Calculated properties

compound  space group  system  theory  remark  electron band mass [m_0]
Al4PAs3  P3m1  -  r2SCAN  -  0.35
Ge3S2I2  C2/m  two-dimensional crystal, 2 monolayers  HSE06  doubtful: the result may have an error that comes from the set-up or the analysis  0.17
GeSe2  P41212  -  r2SCAN  -  0.57
BaTa2Se3S3  Cm  -  r2SCAN  -  0.99
AsS2  C2  two-dimensional crystal, 2 monolayers  HSE06+D3  -  1.04
K2HSBr  P21/m  -  mBEEF  -  0.45
K2PbW2O8  R-3m  -  PBEsol  -  1.40
Hf5SSe9  Cm  -  OFR2  doubtful  0.51
CdHg2SeTe2  Imm2  -  HSE06  doubtful: the gap is so narrow that the bands may be inverted  0.02
Li2AlGaTeSe3  P1  -  r2SCAN  -  0.34
Lu4C3  I-43d  -  r2SCAN-L  -  0.21
RbK2ReO4  I-4  -  SCAN+rVV10  doubtful  3.38
MgCdZn2O4  I-4m2  -  r2SCAN+D3(BJ)  -  0.23
Lu4Te3SO3  C2  -  r2SCAN  doubtful  0.08
B8P6SbAs  Amm2  -  GFN1-xTB (tight binding)  -  0.48
RhBr3  C2/m  sheet, 4 layers  rVV10  -  1.73